Formula, Symmetry, Theory, Mass per unit volume [g cm⁻³], Mean nearest-neighbour (NN) spacing [Å], Lattice parameter along the a axis [Å], Lattice parameter c [Å], Average nearest-neighbor distance at the 10-coordinate Mn site [Å]
MnGe2, "I4/mcm, tetragonal", DFT (PBEsol), 7.861, 2.509, 5.855, 4.935, 2.518